DFT results

r2SCAN meta-GGA run on Sc5ZrIr6 (Immm) finished: ρλ product along the least favorable axis = 37.5 ×10⁻¹⁶ Ω m²
r2SCAN meta-GGA run on Ce2Re3Si5 (P4/mnc) finished: magnitude of the Ce spin magnetic moment with spin-orbit coupling = 0.28 Bohr magnetons
r2SCAN+rVV10 run on Rb4YbI6 (R-3c) finished: ab-plane effective electron mass = 0.35 m₀, electron effective mass m_e* along the c direction = 0.30 m₀
r2SCAN meta-GGA run on MgZr3N (Pmmm) finished: unscreened Drude ħω_p = 3.34 eV, minimum unscreened plasma energy over polarizations = 2.41 eV, lowest-energy plasmon = 13.76 eV, plasmonic figure of merit −ε′/ε″ at 633 nm = 0.11, α_s (opaque sample) = 44 %, daylight transmittance of a 10 nm film = 24 %
r2SCAN+rVV10 shifted to the HSE06 gap run on CsRbSiOSeS (C2/m) finished: direct-transition absorption onset at α = 1 × 10⁴ cm⁻¹ = 4.33 eV, calculated onset–gap separation (E_onset − E_gap) = 0.22 eV, direct-transition absorption onset at α = 10 × 10⁴ cm⁻¹ = 4.92 eV, 589 nm absorption coefficient due to k-conserving transitions = 0.00 per μm, maximum theoretical PV efficiency for a 0.5-micrometer-thick absorber (direct absorption only) = 0.0 %
r2SCAN+rVV10 shifted to the HSE06 gap run on MgHgTe2 (P3m1) finished: refractive index at 589 nm (E ⊥ c) = 3.04, n (E ∥ c, λ = 589 nm) = 3.00
r2SCAN meta-GGA run on Cs2Na(CO3)2 (R-3m) finished: daylight transmittance of a 10 nm film = 98 %, width of the photon-energy range with hyperbolic dispersion = 0.00 eV, average interband ε₂ between 800 and 2500 nm = 0.75
r2SCAN with spin–orbit coupling run on Rb3SrZn2F9 (P-3m1) finished: valence-band spin-splitting energy = 0.00 meV, valence-band spin-splitting constant = 0.00 eV Å, SOC-induced conduction-band spin splitting = 0.00 meV, spin-splitting coefficient α_CB = 0.00 eV Å
r2SCAN meta-GGA run on K3NaBe2F8 (P-3m1) finished: n(K 3p) per atom summed over filled states = 6.0, VBM-referenced center of mass of the occupied K 3p partial DOS = -9.49 eV, n(F 2p) per atom summed over filled states = 5.7, VBM-referenced center of mass of the occupied F 2p partial DOS = -1.34 eV
r2SCAN meta-GGA run on CaLaAl2Si2 (P-3m1) finished: ε′(633 nm) = 5.7, imaginary dielectric function ε_2(633 nm) = 15
r2SCAN+rVV10 run on C2H5CuO4P (P21/c) finished: rigidity modulus = 11.4 GPa, E = 29.4 GPa, Poisson ratio = 0.29, crystallographic density D_x = 2.39 g/cm^3, bulk modulus under hydrostatic loading = 21.4 GPa, universal anisotropy index A^U = 2.5
r2SCAN+rVV10 run on La2ICl5 (Pm) finished: electron band mass = 37.00 m₀
r2SCAN+U run on CdNpF6 (Fm-3m) finished: electric field gradient V_zz at Cd = 0.00 ×10²¹ V/m², electric field gradient V_zz at Np = 0.00 ×10²¹ V/m², electric field gradient V_zz at F = 7.62 ×10²¹ V/m², quadrupole asymmetry parameter for fluorine = 0.00
r2SCAN meta-GGA run on Ti4Mo2Si5 (Ibam) finished: mean atomic volume = 14.5 Å³ per atom
r2SCAN meta-GGA run on Zr2CrIr2CuAl2 (P-4m2) finished: plasma energy ħω_p = 2.74 eV, RMS Fermi velocity = 4.54 ×10⁵ m/s, ρλ = 30.7 ×10⁻¹⁶ Ω m², ω_p,min = 2.09 eV, Drude plasma energy (maximum over directions) = 3.72 eV, ρλ product along the best axis = 17.8 ×10⁻¹⁶ Ω m²
r2SCAN meta-GGA run on Sc2RuAl3 (R-3m) finished: volume-specific absorption cross-section σ_abs/V of a small sphere in H₂O (400–700 nm) = 19 μm²/μm³, volume-specific absorption cross-section σ_abs/V of a small sphere in H₂O (700–1350 nm) = 6.2 μm²/μm³